| Crystal | Symmetry | Case | Functional | Remark | Result |
|---|---|---|---|---|---|
| tetragonal Hf2Zr2NbN5 | I4/mmm, no. 139 | under an applied pressure of 10 GPa | PW91 | - | density of states within about 0.2 eV of the Fermi energy 0.299 states/eV per atom |
| monoclinic AgCuO2 | C2/m, no. 12 | (001) plane strained biaxially by -2% | DFT (PBE) | - | density of states within about 0.2 eV of the Fermi energy 0.295 states/eV per atom; average vF 1.923 10⁵ m/s; strain energy 4.485 meV per atom |
| cubic Sr2MgOsO6 | Fm-3m, no. 225 | - | r2SCAN meta-GGA | - | density of states within about 0.2 eV of the Fermi energy 0.305 states/eV per atom; spin polarization P close to the Fermi level 99.95 %; largest local magnetic moment (spin contribution) 1.413 μ_B |
| tetragonal CoNi2Al3 | P4/mmm, no. 123 | under +4.5% shear between [100] and [001] | DFT (PBE) | - | density of states within about 0.2 eV of the Fermi energy 0.475 states/eV per atom; strain energy 10.18 meV per atom; stress in shear 6.066 GPa |
| Pt2PdNiSi4 | Pm | at 10 GPa | DFT (PBE) | - | density of states within about 0.2 eV of the Fermi energy 0.277 states/eV per atom |
| FeAs | Pnma | on the lattice of FeP | DFT (PBEsol) | doubtful | density of states within about 0.2 eV of the Fermi energy 0.325 states/eV per atom |
| orthorhombic CoPdNiSi6 | Imm2, no. 44 | +0.8% [010] uniaxial strain | SCAN | - | density of states within about 0.2 eV of the Fermi energy 0.146 states/eV per atom |
| tetragonal YNi2B2C (yttrium nickel borocarbide) | I4/mmm, no. 139 | - | DFT (PBE) | - | density of states within about 0.2 eV of the Fermi energy 0.478 states/eV per atom |
| Ca2TiCrO6 | P4/mmm | - | SCAN | - | density of states within about 0.2 eV of the Fermi energy 0.329 states/eV per atom; spin polarization P close to the Fermi level 99.99 %; largest local magnetic moment (spin contribution) 1.945 μ_B |
| Laves phase CsBi2 | Fd-3m | on the lattice of RbBi2 | r2SCAN meta-GGA | doubtful: the k-mesh, or the interpolation on it, may be too coarse | density of states within about 0.2 eV of the Fermi energy 0.706 states/eV per atom |
| Mn2VSbTe5 | - | ultrathin sheet, under an in-plane biaxial strain of +3% | DFT (PBEsol) | - | density of states within about 0.2 eV of the Fermi energy 0.538 states/eV per atom; spin polarization P close to the Fermi level 51.97 %; largest local magnetic moment (spin contribution) 4.120 μ_B; strain energy 8.133 meV per atom; average in-plane stress σ2D (+ tensile, − compressive) 3.049 N/m |
| tetragonal Zn2Cd2O3S | P4/mmm, no. 123 | - | PBE+D3 | doubtful | density of states within about 0.2 eV of the Fermi energy 0.106 states/eV per atom |
| WMo2 | P-3m1 | -1.5% uniaxial strain along [0001] | DFT (PBE) | - | density of states within about 0.2 eV of the Fermi energy 0.561 states/eV per atom; average vF 7.413 10⁵ m/s; strain energy 3.629 meV per atom; uniaxial stress (tension positive) -4.914 GPa |
| Ni2AuInBi | P3m1 | - | DFT (PBE) | - | density of states within about 0.2 eV of the Fermi energy 0.379 states/eV per atom |
| Fe2Co2PdNi3 | Pmm2 | - | DFT (PBEsol) | - | density of states within about 0.2 eV of the Fermi energy 0.754 states/eV per atom; spin polarization P close to the Fermi level -57.32 %; largest local magnetic moment (spin contribution) 2.912 μ_B |
| PbCdS2 | P4/mmm | - | DFT (PBE) | - | density of states within about 0.2 eV of the Fermi energy 0.127 states/eV per atom |